DFT results

m-ZrO<sub>2</sub> (space group P21/c) with substitutional La at 12.5% of cation sites and F at 6.25% of anion sites, stress-free, one quasi-random Zr28La4O60F4 cell by LDA (remark: not checked against measurements) -> mean optical dielectric constant 5.06
monoclinic (P21/c) Hf0.5Zr0.5O2 with Y on 6.25% of the cation sites and compensating vacancies on 1.56% of the O sites, stress-free, one quasi-random Hf15Zr15Y2O63 cell by HSE06 (remark: not checked against measurements) -> mean optical dielectric constant 4.31